DFT results

HSE06 with spin-orbit coupling predicts that tetragonal BaMgPb in No. 129 has a HSE06 band gap reduction due to spin-orbit coupling of 0.00 eV.